Computed values

Calculations on RuAl(110) on SiC(11−20) (4H structure) with r2SCAN+rVV10 yield a spacing of 1.86 Å. With r2SCAN+rVV10, we obtain for K(110) on ZnF2(110) (rutile structure) a spacing of 1.59 Å. Calculations on TiAl(101)/Sr-terminated SrHfO3(101) (orthorhombic perovskite structure) with r2SCAN+rVV10 yield a spacing of 2.47 Å. Calculations on Os(0001)/LaInO3(100) (orthorhombic perovskite structure) with r2SCAN+rVV10 yield a spacing of 1.60 Å. Calculations on Ga(010)/Li2SiO3(100) (lithium metasilicate structure) with r2SCAN+rVV10 yield a spacing of 2.78 Å. With r2SCAN+rVV10, we obtain for La(111)/MoO2(100) (tugarinovite structure) a spacing of 1.37 Å. Calculations on Ir(111)/MoSi2(001) (molybdenum disilicide structure) with r2SCAN+rVV10 yield a spacing of 1.83 Å. With r2SCAN+rVV10, we obtain for Pd(001) on HfO2(210) (polar orthorhombic hafnia structure) a spacing of 1.83 Å.